DFT results

Ti2Sn (P-62m), (11-21) surface | r²SCAN | surface energy: 1.4 J/m²
(20-1) V6SiC3 surface (P21/m) | r²SCAN | surface energy: 2.3 J/m²
(110) Hf2Ge surface (I4/mcm) | GGA-PBEsol | surface energy: 2.6 J/m²
(100) Ga26MnN27 surface (Fm-3m) | r²SCAN | surface energy: 1.1 J/m²
(131) HgAg5 surface (Cmmm) | r²SCAN+rVV10 | surface energy: 1.1 J/m²
(001) Cu3Ti5 surface (P4/mmm) | r²SCAN | surface energy: 1.9 J/m²
(111) Ga24Nb7Ti surface (P4/mmm) | r²SCAN | surface energy: 1.4 J/m²
(010) BeZn2O3 surface (Cc) | r²SCAN+rVV10 | surface energy: 1.4 J/m²
(010) Sn6MnLa17O36 surface (P1) | r²SCAN (remark: perhaps lowered by a distortion) | surface energy: 0.7 J/m²
(100) Os2Ho5Te2 surface (Cmce) | r²SCAN | surface energy: 0.3 J/m²
(010) VY7Lu8O24 surface (P-3m1) | r²SCAN | surface energy: 1.3 J/m²
Pb8Sn7WTe16 (Cm), (11-1) surface | r²SCAN+rVV10 | surface energy: 0.4 J/m²